DFT results

Compound; Space group; Case; Method; Result
(100)-oriented triclinic Na4P4O12·4H2O surface; P-1; -; r²SCAN+rVV10; surface energy 0.36 J m⁻²
triclinic BiNiO(AsO4); P-1; (10-1) surface plane; r²SCAN+U; surface energy 0.70 J m⁻²
tetragonal MgZnSi2P4; I-4; -; HSE06; "Young's modulus 117.1 GPa; shear modulus 46 GPa; bulk modulus (K) 86 GPa; A^U 0.61"
TiPtSi; Pnma; -; r²SCAN; "shear modulus 105 GPa; Young's modulus 268 GPa"
ScIr2O6; P-31m; -; PBEsol+DMFT at 600 K; magnetic-ion contribution to the states at the poorer edge of the DMFT gap (0 if there is no gap or a wide band sets it) 0.00 %
triclinic MgSb2(PO4)2(OH)2; P1; -; r²SCAN; formation energy -1.94 eV/atom
orthorhombic La4NiRh3; Pmm2; -; r²SCAN; volume 23.5 Å³/atom
WRu5Si4; P4/mmm; -; r²SCAN; formation energy -0.54 eV/atom